## gas-phase protolysis Co(tmeda)Cl2 + N2H4 → Co(NH2NH)(tmeda)Cl + HCl, tmeda: tetramethylethylenediamine
collision-limit rate theory on PBE0-D3(BJ)//ωB97X-D3(BJ) results
remark: the same calculation in ωB97M-V missed its lab check on rates; no saddle was found, and the real rate may be far lower
log10 of an upper bound on the rate constant in cm³ molecule⁻¹ s⁻¹ (100 °C, high-pressure limit): -27.8
log10 of an upper bound on the rate constant in cm³ molecule⁻¹ s⁻¹ (200 °C, high-pressure limit): -24.0
log10 of an upper bound on the rate constant in cm³ molecule⁻¹ s⁻¹ (300 °C, high-pressure limit): -21.5
log10 of an upper bound on the rate constant in cm³ molecule⁻¹ s⁻¹ (400 °C, high-pressure limit): -19.7

## gas-phase ligand exchange ZnCl2 + Zn(C2H5)2 → Zn(C2H5)Cl + Zn(C2H5)Cl
collision theory for hard spheres 5 Å across results
remark: not checked against measurements; no saddle was found, and the real rate may be far lower; one step's saddle wasn't found in DFT
log10 of an upper bound on the rate constant in cm³ molecule⁻¹ s⁻¹ (100 °C, high-pressure limit): -9.6
log10 of an upper bound on the rate constant in cm³ molecule⁻¹ s⁻¹ (200 °C, high-pressure limit): -9.5
log10 of an upper bound on the rate constant in cm³ molecule⁻¹ s⁻¹ (300 °C, high-pressure limit): -9.5
log10 of an upper bound on the rate constant in cm³ molecule⁻¹ s⁻¹ (400 °C, high-pressure limit): -9.4

## exchange reaction HfI4(g) + AlCl3(g) → HfClI3(g) + AlCl2I(g)
collision-limit rate theory on PBE0-D3(BJ)//ωB97X-D3(BJ) results
remark: not checked against measurements; no saddle was found, and the real rate may be far lower
log10 of an upper bound on the rate constant in cm³ molecule⁻¹ s⁻¹ (100 °C, high-pressure limit): -9.7
log10 of an upper bound on the rate constant in cm³ molecule⁻¹ s⁻¹ (200 °C, high-pressure limit): -9.6
log10 of an upper bound on the rate constant in cm³ molecule⁻¹ s⁻¹ (300 °C, high-pressure limit): -9.6
log10 of an upper bound on the rate constant in cm³ molecule⁻¹ s⁻¹ (400 °C, high-pressure limit): -9.6

## exchange reaction TiBr4(g) + AlI3(g) → TiBr3I(g) + AlBrI2(g)
collision-limit rate theory on ωB97M-V//ωB97X-D3(BJ) results
remark: not checked against measurements; no saddle was found, and the real rate may be far lower
log10 of an upper bound on the rate constant in cm³ molecule⁻¹ s⁻¹ (100 °C, high-pressure limit): -9.9
log10 of an upper bound on the rate constant in cm³ molecule⁻¹ s⁻¹ (200 °C, high-pressure limit): -9.8
log10 of an upper bound on the rate constant in cm³ molecule⁻¹ s⁻¹ (300 °C, high-pressure limit): -9.8
log10 of an upper bound on the rate constant in cm³ molecule⁻¹ s⁻¹ (400 °C, high-pressure limit): -9.7

## exchange reaction MoO2F2(g) + Al(CH3)2Cl(g) → MoO2ClF(g) + Al(CH3)2F(g)
collision-limit rate theory on PBE0-D3(BJ)//ωB97X-D3(BJ) results
remark: not checked against measurements; no saddle was found, and the real rate may be far lower
log10 of an upper bound on the rate constant in cm³ molecule⁻¹ s⁻¹ (100 °C, high-pressure limit): -9.5
log10 of an upper bound on the rate constant in cm³ molecule⁻¹ s⁻¹ (200 °C, high-pressure limit): -9.5
log10 of an upper bound on the rate constant in cm³ molecule⁻¹ s⁻¹ (300 °C, high-pressure limit): -9.5
log10 of an upper bound on the rate constant in cm³ molecule⁻¹ s⁻¹ (400 °C, high-pressure limit): -9.4

## exchange reaction Ta(CH3)3Cl2(g) + Al(CH3)3(g) → Ta(CH3)4Cl(g) + Al(CH3)2Cl(g)
collision-limit rate theory on r2SCAN-D4//ωB97X-D3(BJ) results
remark: not checked against measurements; no saddle was found, and the real rate may be far lower
log10 of an upper bound on the rate constant in cm³ molecule⁻¹ s⁻¹ (100 °C, high-pressure limit): -12.1
log10 of an upper bound on the rate constant in cm³ molecule⁻¹ s⁻¹ (200 °C, high-pressure limit): -11.2
log10 of an upper bound on the rate constant in cm³ molecule⁻¹ s⁻¹ (300 °C, high-pressure limit): -10.7
log10 of an upper bound on the rate constant in cm³ molecule⁻¹ s⁻¹ (400 °C, high-pressure limit): -10.3

## the gas-phase ligand exchange ScCp2Cl + BH3 → ScHCp2 + BH2Cl
collision-limit rate theory on PW6B95-D3(BJ)//ωB97X-D3(BJ) results
remark: not checked against measurements; no saddle was found, and the real rate may be far lower
log10 of an upper bound on the rate constant in cm³ molecule⁻¹ s⁻¹ (100 °C, high-pressure limit): -25.2
log10 of an upper bound on the rate constant in cm³ molecule⁻¹ s⁻¹ (200 °C, high-pressure limit): -21.7
log10 of an upper bound on the rate constant in cm³ molecule⁻¹ s⁻¹ (300 °C, high-pressure limit): -19.4
log10 of an upper bound on the rate constant in cm³ molecule⁻¹ s⁻¹ (400 °C, high-pressure limit): -17.7

## gas-phase reaction of AlCl3 with (CH3)3CNH2 to form Al((CH3)3CNH)Cl2 by proton transfer and HCl elimination
collision-limit rate theory on CCSD(T)//ωB97X-D3(BJ) results
remark: the same calculation in ωB97M-V missed its lab check on rates; no saddle was found, and the real rate may be far lower; the pair may be trapped as a complex
log10 of an upper bound on the rate constant in cm³ molecule⁻¹ s⁻¹ (100 °C, high-pressure limit): -17.8
log10 of an upper bound on the rate constant in cm³ molecule⁻¹ s⁻¹ (200 °C, high-pressure limit): -16.3
log10 of an upper bound on the rate constant in cm³ molecule⁻¹ s⁻¹ (300 °C, high-pressure limit): -15.3
log10 of an upper bound on the rate constant in cm³ molecule⁻¹ s⁻¹ (400 °C, high-pressure limit): -14.6